Computed values

At the HSE06 level, rhombohedral ordered Sc<sub>0.2</sub>Ga<sub>0.4</sub>Al<sub>0.4</sub>N in R3m, No. 160 ((0001)-plane biaxial strain: +1%, cell clamped out of plane) shows a mean distance to the nearest neighbour of 1.940 Å, a shortest distance from N to its first shell of neighbours of 1.891 Å and a longest distance from N to its first shell of neighbours of 2.130 Å. At the r²SCAN level, trigonal Mg<sub>2</sub>ZnSSe<sub>2</sub> in P3m1, No. 156 (same cell size and shape as Cd<sub>2</sub>ZnSSe<sub>2</sub>) shows a mean distance to the nearest neighbour of 2.520 Å and a mean distance from the Mg site to its 4 nearest neighbours of 2.581 Å. According to HSE06, Rb2LiYBr6 in Fm-3m (on the lattice of Rb2LiYCl6) has a mean distance to the nearest neighbour of 2.764 Å and a mean distance from the Br site to its 2 nearest neighbours of 2.600 Å. According to r²SCAN, tetragonal ZrNbSi<sub>2</sub>As<sub>2</sub> in P4mm, No. 99 (same cell size and shape as TiNbSi<sub>2</sub>As<sub>2</sub>) has a mean distance to the nearest neighbour of 2.596 Å and a mean distance from the Zr site to its 9 nearest neighbours of 2.719 Å.